Calculated properties

PBE predicts that AlGaP2 (Pmn21) has a cell length a of 3.896 Å, a length of lattice vector b of 7.789 Å, a unit-cell parameter c of 5.506 Å, a mass density of 3.154 g cm⁻³ and a mean nearest-neighbor separation of 2.383 Å.
PBEsol gives Ga2InAlO6 (P-3m1) a cell volume per atom of 10.7 Å³ per atom.